When unstrained ZnTe (sphalerite, F-43m) is measured, the band gap is 2.25 eV (at Γ). At the HSE06 level, ZnTe (zinc telluride) [F4̄3m] ([111] axis strained uniaxially by +0.5%) shows a theoretical min. direct gap of 2.221 eV.
At the PET-OMAD-S+D3(BJ) (machine-learned potential) level, BiSb3Te6 [Cm] shows a formation energy from the elements of -0.13 eV per atom.
According to HSE06, Y₅Ge [C2/m] (remark: without LO-TO splitting) has a top zone-centre optical mode of 220 cm⁻¹.
At the r²SCAN level, Ca₂Mg₃Al [R3̄m] shows a formation energy from the elements of -0.16 eV per atom.
According to MGGAC, WMoS₃Se [P3m1] (uniaxial strain ∥ [0001]: +3.6%, transverse dimensions constant) has a theoretical min. direct gap of 1.077 eV.
According to r2SCAN+D3(BJ), Al₃P₂As [P6₃mc] has a theoretical VBM–CBM gap of 2.03 eV.
At the r²SCAN level, Mg₃Sc₂Rh [P4/mmm] shows a volumetric mass density of 3.518 g/cm3, a mean nearest-neighbour (NN) spacing of 2.943 Å, a cell length a of 3.219 Å, a unit-cell parameter c of 12.10 Å and a ⟨d⟩ from the Rh site to its 8 NNs of 2.776 Å.
At the PET-OMat-S (machine-learned potential) level, La₂RhGe [Amm2] shows an incompressibility of 66 GPa.
According to HSE06, CoPt₂Ni [P4/mmm] (remark: doubtful: the run may have ended in a false, metastable or unconverged electronic or spin state; without LO-TO splitting) has a top zone-centre optical mode of 237 cm⁻¹.
At the r2SCAN+D3(BJ) level, AgBrCl [P2/m] shows a theoretical VBM–CBM gap of 0.00 eV.
At the r2SCAN+D3(BJ) level, GaBNAs [P-6m2] (at 0.5 GPa) shows a theoretical min. direct gap of 0.451 eV.
At the SCAN+rVV10 level, SrAl₂SnSi [I4mm] shows a formation energy from the elements of -0.26 eV per atom.
At the LDA (VWN) level, MgCdZnO₃ [P3m1] (under biaxial strain of -1.5% in the (0001) plane) shows a theoretical min. direct gap of 0.524 eV.
At the SevenNet-0 (machine-learned potential) level, WNi₂ [Cmcm] shows a formation energy from the elements of -0.16 eV per atom.
At the SevenNet-l3i5+D3(BJ) (machine-learned potential) level, Rh₄SbAs₃Se₄ [R3] shows an incompressibility of 139 GPa.
At the MACE-MPA-0 (machine-learned potential) level, Hf₂W₃Mn [R3̄m] shows a Hill-averaged shear modulus GH of 91.66 GPa, a Young's modulus (Voigt–Reuss–Hill average) of 243.0 GPa, a stiffness matrix element C11 of 389.6 GPa, a stiffness matrix element C12 of 189.1 GPa, a stiffness matrix element C13 of 154.5 GPa and a stiffness matrix element C33 of 326.9 GPa.